First-principles data

| Compound | Symmetry | Case | Functional | Remark | Result |
|---|---|---|---|---|---|
| monoclinic ZrO2 | P21/c | N on O's site next to interstitial H, charge -1, spin 1/2, on the O site with 3 Zr at a mean 2.09 Å, about C1 symmetry, nucleus: Zr with 7 O at 2.03 to 2.30 Å, 3.97 Å from the atom with the most spin | PBEsol on HSE06 geometries | hardly checked against measurements for such a metal; this charge is never the stable one; much of the isotropic part may be the PAW potential's error; the isotropic part is numerically unsure by about 3 MHz; the orbital term is left out, and may be large; the isotropic part lacks core polarization | ⁹¹Zr isotropic hyperfine coupling constant 5.35 MHz |
| Rh | Fm-3m | F interstitial migration, at 1 bar F2, assuming a dilute solution and no compound formation | RPBE + harmonic transition-state theory on rescaled r2SCAN geometries and vibrations | not checked against measurements | log10 permeability in atoms/(m·s) at 100 °C -31.5; log10 permeability in atoms/(m·s) at 400 °C -9.6; log10 permeability in atoms/(m·s) at 800 °C 0.6 |
| alpha-quartz SiO2 | P3221 | S on O's site next to a vacancy of O, net spin 0 μB at charge 0 and 1 μB at charge -1 | r2SCAN meta-GGA | the same atoms are lower as another defect; this method missed its lab check | acceptor ionization energy (−1/0) 6.59 eV; (−1/0) charge transition level below the CBM 0.02 eV |
| Al | Fm-3m | pair of substitutional silicon (replacing aluminum) and interstitial oxygen atoms, 108-site cell, d_pair = 3.29 Å, 2 host neighbors in common, CN(O–Al) = 4 | RPBE on rescaled r2SCAN geometries | not checked against measurements; takes r2SCAN's k-mesh correction, which is too large for this functional; may not be converged with the k-mesh | E_bind (> 0 attractive, < 0 repulsive) 0.020 eV |